{"compound": "outward diffusion of H at the Si-terminated tetragonal MoSi2(112) surface", "system": "the most weakly bound atom of an adsorbed layer of 9.7 H atoms/nm² (8 per cell), with the others left on the surface, from its most stable site 2.15 to 4.3 Å deep to that up to 2.15 Å deep", "method": "rev-vdW-DF2", "remark": "not checked against measurements; a lower minimum on the inner side makes the barrier from there higher", "overall energy barrier without zero-point correction [eV]": 0.21, "ZPE-corrected barrier minus uncorrected barrier [eV]": -0.07, "pre-exponential factor at 300 °C [s⁻¹]": 1.2e+13}
{"compound": "the gas-phase reaction SiH(OMe)3 → SiH(OMe)2 + OMe", "method": "ωB97M-V//PBE0-D3(BJ) in PySCF", "remark": "not checked against measurements", "bond dissociation enthalpy at 298 K [kJ mol⁻¹]": 508.2}
{"compound": "reaction Ti(HN(CH3)2)(N(CH3)2)(NH)* → Ti(N(CH3)2)(NH)* + HN(CH3)2* on N/Ti-terminated TiN(100)", "method": "RPBE//rev-vdW-DF2", "remark": "this method puts whole depositions too far uphill", "reaction energy with each species adsorbed separately [eV]": 0.18}
{"compound": "additional ruthenium atom in the amorphous Ti₃₅Al₁₅N₅₀ matrix", "system": "largest-void insertion with ionic relaxation, mean of the per-site values", "method": "DFT-r2SCAN", "remark": "this method missed its lab check; a learned potential made the glass; single hops understate the barrier to diffusion", "smallest single-jump activation barrier [eV]": 1.43, "insertion energy at the transition state of the easiest hop, with respect to bulk Ru [eV]": 2.76}
{"compound": "bare Ru(0001) slab", "system": "reaction HfCp2Cl2 → Hf(C5H5)2Cl* + Cl* (HfCp2Cl2 = dichlorobis(cyclopentadienyl)hafnium) at a full inhibitor layer of butanethiol (bound by BuSH → C4H9S* + ½ H2; 5.7 per nm²), lateral cell area: 1.57 nm²", "method": "rev-vdW-DF2//r2SCAN+rVV10", "remark": "not checked against measurements; a surface atom is drawn up, over an unknown barrier; from a constrained structure, not a true saddle; the inhibitors move aside, over an unknown barrier", "ΔE‡ relative to the separated reactants [eV]": 5.49, "E_a from the adsorbed state [eV]": 5.99, "transition-state energy difference between the inhibited and uninhibited surfaces (inhibited − uninhibited, each at its best site) [eV]": 7.21}
{"compound": "otherwise hydrogen-terminated Si(001) 2x1 surface", "system": "reaction SiH3Cl(g) → SiH2Cl* + H* (dissociative adsorption) at the two atoms of one dimer (bare Ge and bare Ge), 2.36 nm² slab cell", "method": "ωB97M-V//r2SCAN+rVV10", "remark": "r2SCAN+rVV10 missed its lab check on barriers", "activation barrier from the adsorbed state [eV]": 0.52, "ΔE_TS with reactants at infinite separation as reference [eV]": 0.10, "activation energy for the back reaction [eV]": 2.09, "overall energy barrier (largest rise from any state to a later one) [eV]": 0.52}
{"compound": "gas-phase reaction between MoOF₄ and SiH₂ yielding the insertion product MoO(SiH₂F)F₃", "method": "PW6B95-D3(BJ)//ωB97X-D3(BJ)", "remark": "the same calculation in ωB97M-V missed its lab check on transition metals' reaction enthalpies", "molar reaction enthalpy Δ_rH at T = 298 K [kJ mol⁻¹]": -267.1}
{"compound": "substitutional Sn on the W site in freestanding 2H-WS₂ monolayer", "method": "DFT-HSE06", "remark": "a lower bound, as the guest's own compounds aren't counted; not checked against measurements", "neutral defect formation energy under W-rich conditions, with μ_Sn referenced to α-Sn [eV]": 5.74, "neutral defect formation energy under S-rich conditions, with μ_Sn referenced to α-Sn [eV]": 3.00}